Relaxed structures from a DFT study of the aqueous cleavage of the Si-N bond of Si(OH)3-NHSi(OH)3 (a cluster model of silicon nitride) by HF with H3PO4; 3 further explicit waters, its parts already together

They can include metastable forms and fragments. Learned potentials proposed many of the starting structures.

The reactants' complex (1 F, 17 H, 1 N, 13 O, 1 P and 2 Si atoms, singlet), relaxed in B3LYP-D4 in a continuum of water:
35
pbc="F F F"
O -1.616 -2.444 1.15
Si -1.01 -0.979 1.458
O -1.861 -0.171 2.554
O 0.558 -1.085 1.852
N -1.075 -0.062 -0.135
Si -1.007 1.774 -0.22
O -2.526 2.288 -0.057
O -0.043 2.267 0.971
O -0.535 2.156 -1.714
F 2.052 0.927 1.507
O -0.147 -3.596 -0.751
P 1.145 -2.872 -0.967
O 2.021 -3.744 -1.972
O 2.044 -2.876 0.357
O 1.019 -1.438 -1.455
O 2.1 2.425 -2.281
O 2.699 0.331 -0.785
O -4.076 1.173 1.881
H -1.14 -2.982 0.453
H -2.74 0.248 2.362
H 1.169 -0.284 1.807
H -1.934 -0.353 -0.629
H -3.115 1.949 0.663
H 0.83 1.822 1.189
H 0.423 2.273 -1.936
H 2.466 0.594 0.193
H -0.307 -0.474 -0.726
H 2.846 -3.321 -2.267
H 1.648 -2.289 1.047
H 2.33 2.338 -3.221
H 2.495 3.264 -1.992
H 2.526 1.133 -1.365
H 2.032 -0.409 -1.073
H -4.828 0.668 1.532
H -4.445 1.749 2.57

The products' complex (1 F, 17 H, 1 N, 13 O, 1 P and 2 Si atoms, singlet), relaxed in B3LYP-D4 in a continuum of water:
35
pbc="F F F"
O -0.921 -1.449 0.751
Si -0.938 -0.416 2.005
O -0.021 -0.921 3.223
O -2.399 -0.003 2.54
N -0.176 1.114 1.351
Si 2.532 0.938 -1.242
O 2.602 0.859 0.39
O 1.903 -0.463 -1.761
O 1.691 2.189 -1.824
F 4.023 1.135 -1.801
O -0.458 -0.244 -3.043
P -1.522 0.483 -2.108
O -2.283 -0.521 -1.278
O -2.577 1.054 -3.161
O -0.848 1.593 -1.337
O 2.392 -1.758 2.532
O -4.133 0.299 0.566
O 1.526 -2.391 -0.036
H -1.45 -1.187 -0.067
H 0.913 -1.237 3.025
H -3.119 0.151 1.856
H -0.326 1.923 1.966
H 0.849 1.017 1.227
H 1.827 -1.249 -1.134
H 0.701 2.099 -1.707
H 0.429 -0.383 -2.611
H 2.992 -0.998 2.458
H 3.138 1.495 0.889
H -2.236 1.767 -3.728
H 0.587 -2.197 0.204
H 2.231 -2.041 1.602
H -3.549 0.055 -0.195
H -4.385 1.222 0.409
H 1.544 -3.305 -0.358
H -0.541 1.37 0.399

An intermediate (1 F, 17 H, 1 N, 13 O, 1 P and 2 Si atoms, singlet), relaxed in B3LYP-D4 in a continuum of water:
35
pbc="F F F"
O -1.851 -1.133 -0.912
Si -1.911 0.219 -1.803
O -1.759 1.58 -0.933
O -3.168 0.292 -2.833
N -0.482 0.117 -2.861
Si 1.398 0 -2.028
O 0.933 -1.368 -1.208
O 1.146 1.494 -1.305
O 1.898 -0.085 -3.609
F 2.95 -0.079 -1.395
O -1.907 -1.053 1.653
P -1.597 0.185 2.445
O -0.508 -0.105 3.563
O -2.858 0.64 3.313
O -1.197 1.409 1.639
O 1.283 1.796 1.272
O 1.971 -0.307 2.588
O 2.276 -2.344 0.938
H -1.902 -1.101 0.102
H -1.579 1.532 0.053
H -4.066 0.438 -2.496
H -0.459 0.908 -3.516
H -0.022 -1.556 -1.112
H 0.261 1.895 -1.373
H 2.858 -0.155 -3.719
H 1.377 1.665 0.272
H -0.552 -0.706 -3.473
H 0.425 -0.247 3.228
H -3.337 -0.091 3.741
H 1.79 -3.13 1.229
H 0.266 1.707 1.45
H 1.687 0.987 1.746
H 2.121 -1.111 2.003
H 1.799 -2.027 0.129
H 2.714 -0.265 3.21

The reactants' complex (1 F, 17 H, 1 N, 13 O, 1 P and 2 Si atoms, singlet), relaxed in B3LYP-D4 in a continuum of water:
35
pbc="F F F"
O -1.592 -0.894 -2.453
Si -1.072 -2.192 -1.662
O -1.47 -3.563 -2.431
O -1.501 -2.376 -0.131
N 0.776 -2.134 -1.726
Si 1.717 -0.83 -0.827
O 1.513 -1.108 0.742
O 1.11 0.509 -1.463
O 3.233 -1.185 -1.294
F 3.536 1.198 0.404
O -0.402 1.734 2.141
P -1.378 0.59 2.189
O -2.692 0.911 1.358
O -1.932 0.532 3.686
O -0.831 -0.763 1.787
O 2.262 1.636 2.435
O 0.08 2.625 -0.333
O -2.172 1.386 -1.211
H -1.777 -0.023 -2
H -1.508 -3.596 -3.399
H -1.315 -1.717 0.606
H 1.045 -2.083 -2.722
H 0.641 -0.92 1.202
H 0.813 1.332 -0.98
H 3.932 -0.608 -0.945
H 2.991 1.361 1.239
H 1.129 -3.054 -1.423
H -2.546 1.057 0.377
H -2.482 -0.246 3.884
H 2.47 0.969 3.108
H 1.271 1.613 2.332
H 0.463 3.513 -0.394
H -0.067 2.425 0.629
H -1.399 1.985 -1.062
H -2.846 1.916 -1.664

An intermediate (1 F, 17 H, 1 N, 13 O, 1 P and 2 Si atoms, singlet), relaxed in B3LYP-D4 in a continuum of water:
35
pbc="F F F"
O -1.608 -0.942 -2.444
Si -0.937 -2.17 -1.626
O -1.386 -3.577 -2.332
O -1.4 -2.343 -0.089
N 0.846 -2.047 -1.727
Si 1.897 -0.663 -0.681
O 1.64 -1.482 0.731
O 0.776 0.407 -1.24
O 3.201 -1.194 -1.565
F 2.845 0.599 0.068
O -0.298 1.796 2.137
P -1.303 0.609 2.208
O -2.526 0.995 1.319
O -1.863 0.686 3.688
O -0.706 -0.722 1.894
O 2.154 1.405 2.522
O 0.062 2.928 -0.436
O -2.099 1.449 -1.197
H -1.688 -0.052 -2.021
H -1.302 -3.677 -3.292
H -1.178 -1.697 0.63
H 1.107 -1.901 -2.71
H 0.876 -1.177 1.269
H 0.81 1.336 -0.939
H 4.028 -0.728 -1.368
H 2.489 1.075 1.655
H 1.261 -2.954 -1.485
H -2.369 1.131 0.321
H -2.431 -0.058 3.957
H 2.328 0.692 3.157
H 0.709 1.595 2.338
H 0.324 3.852 -0.561
H -0.059 2.796 0.526
H -1.363 2.103 -1.105
H -2.84 1.928 -1.6
